[RPBE//r2SCAN+rVV10] H-covered 4H-SiC(000-1) face (H:C = 1:1 in the top layer) after 9.2 H per nm² are replaced by F, removal of one surface atom as SiF(g), 0.98 nm² cell (remark: not checked against measurements; a rebuilt layer, which a real surface needn't reach; an upper bound; on the hexagonally stacked one of this polytype's two terraces; this coverage is unstable against its neighbours, or a lower structure was missed): removal energy (at the easiest site found, with any ligands taken from the surface) = 6.30 eV
[rev-vdW-DF2//r2SCAN+rVV10] Ge(111), with one H on each top Ge atom, after replacing 2.4 H per nm² by Cl, removal of one surface atom as GeCl2(g), 1.25 nm² cell (remark: not checked against measurements; an upper bound): removal energy (at the easiest site found, with any ligands taken from the surface) = 3.64 eV